When the reaction Rh(Me-amd)(CO)2* → Rh(CO)2* + Me-amd* on Si-terminated MnP-type RhSi(011) (axes b < a < c) (Me-amd: N,N'-dimethylacetamidinate) is calculated with harmonic transition-state theory on r2SCAN+rVV10//rev-vdW-DF2 (remark: the same calculation in rev-vdW-DF2 missed its lab check on barriers; a lower minimum than the products' lies just after the saddle; no saddle, as the path falls straight to the products), the common logarithm of the rate constant of the back reaction in s⁻¹ per site, at 300 °C and unit coverages is 5.9.